{"formula": "the fourth transition state in the aqueous cleavage of the Si-O bond of SiF3-OSi(OH)3 (a cluster model of SiO2) by F⁻", "case": "3 further explicit waters, etchant at 1 mol/L, associative path; at this point: Si-O breaks", "xc": "B3LYP-D4/C-PCM", "distance between the central Si and the leaving O [Å]": 2.555, "imaginary frequency magnitude [cm^-1]": 32}
{"formula": "transition state 2 of the Si(OSiH3)3-OH + H2PO4⁻ reaction in aqueous solution (Si–O scission, cluster model of SiO2)", "case": "3 further explicit waters, etchant at 1 mol/L, associative path; at this point: Si-O breaks and H transfer", "xc": "B3LYP-D4/C-PCM", "distance between the central Si and the leaving O [Å]": 1.857, "imaginary frequency magnitude [cm^-1]": 668}
{"formula": "first transition state in the aqueous cleavage of the Si-O bond of Si(OH)F2-OH by HF", "case": "3 further explicit waters, etchant at 1 mol/L, associative path; at this point: Si-F forms and H transfer", "xc": "B3LYP-D4/C-PCM", "distance between the central Si and the leaving O [Å]": 1.616, "imaginary frequency magnitude [cm^-1]": 220, "bond-forming Si–F distance [Å]": 2.254, "forming bond–leaving group bond angle [degrees]": 85}
{"formula": "second transition state in the aqueous cleavage of the Si-O bond of Si(OH)2F-OSiH3 (a cluster model of SiO2) by HO2⁻ (keeping its O-O bond)", "case": "3 further explicit waters, etchant at 1 mol/L, associative path; at this point: Si-O breaks", "xc": "B3LYP-D4/C-PCM", "distance between the central Si and the leaving O [Å]": 2.396, "imaginary frequency magnitude [cm^-1]": 111}
{"formula": "the first transition state in the aqueous cleavage of the Si-O bond of Si(OCH3)2(CH=CH2)-OCH3 by acid hydrolysis with H3O⁺", "case": "3 further explicit waters, etchant at 1 mol/L, associative path; at this point: Si-O forms and H transfer", "xc": "B3LYP-D4/C-PCM", "distance between the central Si and the leaving O [Å]": 1.775, "imaginary frequency magnitude [cm^-1]": 125, "bond-forming Si–O distance [Å]": 2.397, "forming bond–leaving group bond angle [degrees]": 174}
{"formula": "second intermediate in the aqueous cleavage of the Si-O bond of Si(OSiH3)2(NH2)-OSiH3 (a cluster model of silicon oxynitride) by HF with H3O⁺", "case": "3 further explicit waters, etchant at 1 mol/L, its parts already together, associative path; at this point: adduct", "xc": "B3LYP-D4/C-PCM", "distance between the central Si and the leaving O [Å]": 1.769, "new-bond length d(Si–F) [Å]": 1.689, "∠(new ligand–central atom–leaving group) [degrees]": 89}
{"formula": "first intermediate in the aqueous cleavage of the Si-O bond of Si(OSiH3)2F-OSiH3 (a cluster model of SiO2) by water (helped by H3PO4)", "case": "3 further explicit waters, etchant at 1 mol/L, associative path; at this point: adduct", "xc": "B3LYP-D4/C-PCM", "distance between the central Si and the leaving O [Å]": 1.665}
{"formula": "product complex of the gas-phase ligand exchange Cu(acac)2 + SiH2Cl2 → Cu(acac)Cl + SiH2ClOC(CH3)(CHC(CH3)(O))", "case": "doublet; acac: acetylacetonate", "xc": "ωB97X-D3(BJ)", "Si–O separation for the bond created by the reaction [Å]": 1.72, "Mayer bond order of the Si–O bond formed in the reaction": 1.55}
{"formula": "the third transition state in the aqueous cleavage of the Si-O bond of Si(NHSiH3)(OSiH3)(OH)-OSiH3 (a cluster model of silicon oxynitride) by water (helped by H3PO4)", "case": "3 further explicit waters, etchant at 1 mol/L, associative path; at this point: 2 H transfers", "xc": "B3LYP-D4/C-PCM", "distance between the central Si and the leaving O [Å]": 1.876, "imaginary frequency magnitude [cm^-1]": 648}
{"formula": "aqueous Si(OH)3-OSi(OH)F2", "case": "before any attack on the bond shown by the dash", "xc": "B3LYP-D4/C-PCM", "distance between the central Si and the leaving O [Å]": 1.635}
{"formula": "the second intermediate in the aqueous cleavage of the Si-O bond of Si(OH)2-O in the ring Si(OH)2O(SiH2O)2 (a cluster model of strained SiO2) by HF with H3O⁺", "case": "3 further explicit waters, etchant at 1 mol/L, its parts already together, associative path; at this point: adduct", "xc": "B3LYP-D4/C-PCM", "distance between the central Si and the leaving O [Å]": 2.048, "new-bond length d(Si–F) [Å]": 1.669, "∠(new ligand–central atom–leaving group) [degrees]": 176}
{"formula": "second intermediate in the aqueous cleavage of the Si-O bond of SiF3-OGe(OH)3 (a cluster model of SiGe's oxide) by H3PO4", "case": "3 further explicit waters, etchant at 1 mol/L, associative path; at this point: adduct", "xc": "B3LYP-D4/C-PCM", "distance between the central Si and the leaving O [Å]": 1.723}
{"formula": "product complex of the vapor-phase ligand redistribution Nb(CH3O)5 + Si2H6 → NbH(CH3O)4 + CH3OSiH2SiH3", "case": "S = 0", "xc": "ωB97X-D3(BJ)", "Si–O separation for the bond created by the reaction [Å]": 1.73, "Mayer bond order of the Si–O bond formed in the reaction": 0.79}
{"formula": "second transition state in the aqueous cleavage of the Si-O bond of Si(OSiH3)2(OH)-OSiH3 (a cluster model of SiO2) by HF with HCl", "case": "3 further explicit waters, etchant at 1 mol/L, its parts already together, associative path; at this point: H transfer", "xc": "B3LYP-D4/C-PCM", "distance between the central Si and the leaving O [Å]": 1.807, "imaginary frequency magnitude [cm^-1]": 423}
{"formula": "the first transition state in the aqueous cleavage of the Si-O bond of Si(OSiH3)3-OH (a cluster model of SiO2) by H2SO4", "case": "3 further explicit waters, etchant at 1 mol/L, its parts already together, associative path; at this point: Si-O forms and H transfer", "xc": "B3LYP-D4/C-PCM", "distance between the central Si and the leaving O [Å]": 1.785, "imaginary frequency magnitude [cm^-1]": 128, "bond-forming Si–O distance [Å]": 2.160, "forming bond–leaving group bond angle [degrees]": 179}
{"formula": "second saddle point along the reaction path for Si–O bond rupture by HF in water-solvated Si(OSiH3)(OH)F-OSiH3 (cluster model for SiO2)", "case": "3 further explicit waters, etchant at 1 mol/L, associative path; at this point: H transfer", "xc": "B3LYP-D4/C-PCM", "distance between the central Si and the leaving O [Å]": 1.816, "imaginary frequency magnitude [cm^-1]": 503}
{"formula": "transition state 2 of the Si(OH)3-OSi(OH)3 + OH⁻ reaction in aqueous solution (Si–O scission, cluster model of SiO2)", "case": "no further explicit waters, etchant at 1 mol/L, associative path; at this point: Si-O breaks", "xc": "B3LYP-D4/C-PCM", "distance between the central Si and the leaving O [Å]": 2.257, "imaginary frequency magnitude [cm^-1]": 181}
{"formula": "intermediate in the aqueous cleavage of the Si-O bond of Si(CH=CH2)(OH)2-OSiH3 (a cluster model of a low-k film or a silane's monolayer) by acid hydrolysis with H3O⁺", "case": "3 further explicit waters, etchant at 1 mol/L, associative path; at this point: adduct", "xc": "B3LYP-D4/C-PCM", "distance between the central Si and the leaving O [Å]": 1.871}
{"formula": "the third transition state in the aqueous cleavage of the Si-O bond of Si(OH)3-OAl(OH)2(H2O) (a cluster model of a silicate of Al) by H3PO4", "case": "3 further explicit waters, etchant at 1 mol/L, associative path; at this point: Si-O breaks and 2 H transfers", "xc": "B3LYP-D4/C-PCM", "distance between the central Si and the leaving O [Å]": 2.012, "imaginary frequency magnitude [cm^-1]": 629}
{"formula": "second intermediate in the aqueous cleavage of the Si-O bond of SiF2-O in the ring SiF2O(SiH2O)3 (a cluster model of SiO2) by HF2⁻", "case": "3 further explicit waters, etchant at 1 mol/L, associative path; at this point: adduct", "xc": "B3LYP-D4/C-PCM", "distance between the central Si and the leaving O [Å]": 1.811}
{"formula": "the third transition state in the aqueous cleavage of the Si-O bond of Si(OH)2F-OSi(OH)3 (a cluster model of SiO2) by water (helped by H2SO4)", "case": "3 further explicit waters, etchant at 1 mol/L, its parts already together, associative path; at this point: H transfer", "xc": "B3LYP-D4/C-PCM", "distance between the central Si and the leaving O [Å]": 1.830, "imaginary frequency magnitude [cm^-1]": 688}
{"formula": "fifth intermediate in the aqueous cleavage of the Si-O bond of SiF3-OSi(NH2)3 (a cluster model of silicon oxynitride) by HF2⁻", "case": "3 further explicit waters, etchant at 1 mol/L, associative path; at this point: adduct", "xc": "B3LYP-D4/C-PCM", "distance between the central Si and the leaving O [Å]": 1.778}
{"formula": "the transition state in the aqueous cleavage of the Si-O bond of Si(CH3)2(OSi(CH3)3)-OSi(CH3)3 by acid hydrolysis with H3O⁺", "case": "3 further explicit waters, etchant at 1 mol/L, direct path with no adduct; at this point: Si-O forms, Si-O breaks and H transfer", "xc": "B3LYP-D4/C-PCM", "remark": "the vibrations don't confirm a saddle", "distance between the central Si and the leaving O [Å]": 2.587, "imaginary frequency magnitude [cm^-1]": 23, "bond-forming Si–O distance [Å]": 1.818, "forming bond–leaving group bond angle [degrees]": 177}
{"formula": "intermediate in the aqueous cleavage of the Si-O bond of Si(CH3)(OH)2-OH (a cluster model of a low-k organosilicate) by F⁻", "case": "3 further explicit waters, etchant at 1 mol/L, associative path; at this point: adduct", "xc": "B3LYP-D4/C-PCM", "distance between the central Si and the leaving O [Å]": 1.788, "new-bond length d(Si–F) [Å]": 1.787, "∠(new ligand–central atom–leaving group) [degrees]": 177}
{"formula": "second transition state in the aqueous cleavage of the Si-O bond of Si(CH3)(OH)2-OSiH3 (a cluster model of a low-k organosilicate) by HF2⁻ with NH4⁺", "case": "3 further explicit waters, etchant at 1 mol/L, its parts already together, associative path; at this point: Si-O breaks and H transfer", "xc": "B3LYP-D4/C-PCM", "distance between the central Si and the leaving O [Å]": 2.349, "imaginary frequency magnitude [cm^-1]": 114}
{"formula": "third transition state in the aqueous cleavage of the Si-O bond of SiF3-OB(OH)3⁻ (a cluster model of borosilicate glass) by water", "case": "3 further explicit waters, in pure water, associative path; at this point: H transfer", "xc": "B3LYP-D4/C-PCM", "distance between the central Si and the leaving O [Å]": 1.681, "imaginary frequency magnitude [cm^-1]": 651}
{"formula": "second transition state in the aqueous cleavage of the Si-O bond of Si(OH)2-O in the ring Si(OH)2O(SiH2O)2 (a cluster model of strained SiO2) by water", "case": "3 further explicit waters, in pure water, associative path; at this point: 2 H transfers", "xc": "B3LYP-D4/C-PCM", "distance between the central Si and the leaving O [Å]": 1.679, "imaginary frequency magnitude [cm^-1]": 674}
{"formula": "first transition state in the aqueous cleavage of the Si-O bond of Si(OSiH3)2(SiH3)-OSiH3 (a cluster model of silicon's native oxide) by HF with H3O⁺", "case": "3 further explicit waters, etchant at 1 mol/L, its parts already together, associative path; at this point: Si-F forms and 3 H transfers", "xc": "B3LYP-D4/C-PCM", "distance between the central Si and the leaving O [Å]": 1.648, "imaginary frequency magnitude [cm^-1]": 555, "bond-forming Si–F distance [Å]": 1.838, "forming bond–leaving group bond angle [degrees]": 89}
{"formula": "transition state 2 of the Si(OH)2F-OSiH3 + OH⁻ reaction in aqueous solution (Si–O scission, cluster model of SiO2)", "case": "1 further explicit water, etchant at 1 mol/L, associative path; at this point: Si-O breaks", "xc": "B3LYP-D4/C-PCM", "distance between the central Si and the leaving O [Å]": 2.431, "imaginary frequency magnitude [cm^-1]": 101}
{"formula": "gas-phase reaction SiCl(CH3)3 + B(OH)(OSiH3)2 → Si(CH3)3(OB(OSiH3)2) + HCl", "case": "second reactant: a molecular model of boron's hydroxyl; surface modeled: silica", "xc": "ωB97X-D3(BJ)", "d(Si–O) of the new bond in the first product [Å]": 1.68, "Mayer bond order of the first product's new silicon–oxygen bond": 1.01, "first-product Hirshfeld net charge on the reaction-site Si [e]": 0.46, "H-Cl distance (new bond, second product) [Å]": 1.28, "Mayer bond order of the new H-Cl bond in the second product": 0.99}
{"formula": "first transition state in the aqueous cleavage of the Si-O bond of Si((CH2)3NH2)(OH)2-OSiH3 (a cluster model of a low-k film or a silane's monolayer) by HF", "case": "3 further explicit waters, etchant at 1 mol/L, associative path; at this point: Si-F forms", "xc": "B3LYP-D4/C-PCM", "distance between the central Si and the leaving O [Å]": 1.683, "imaginary frequency magnitude [cm^-1]": 146, "bond-forming Si–F distance [Å]": 2.215, "forming bond–leaving group bond angle [degrees]": 174}
{"formula": "first intermediate in the aqueous cleavage of the Si-O bond of Si(OSiH3)3-OH (a cluster model of SiO2) by HF with acetic acid", "case": "3 further explicit waters, etchant at 1 mol/L, its parts already together, associative path; at this point: adduct", "xc": "B3LYP-D4/C-PCM", "distance between the central Si and the leaving O [Å]": 1.681, "new-bond length d(Si–F) [Å]": 1.750, "∠(new ligand–central atom–leaving group) [degrees]": 87}